DFT results

Crystal; Space group; Functional; Average nearest-neighbor distance at the 6-coordinate Se site [Å]
Cd2 Mg1 Se5 Zn2; C2/m, No. 12; PBE; 2.784